[LAK on r2SCAN geometries] a-InGaZnO4, Zn atom (bonded to 5 O; 3.06 Å from the defect) at an O vacancy holding one H (charge +1; as H on metal; the missing O was bonded to 1 In and 2 Zn; nearest metals Zn at 2.0 Å, In at 2.1 Å, Zn at 2.3 Å, Ga at 2.8 Å and Ga at 3.0 Å) (remark: such values missed their lab check; a learned potential made the glass; the sign means little, as η is near 1): QCC C_Q for Zn-67 = 24.5 MHz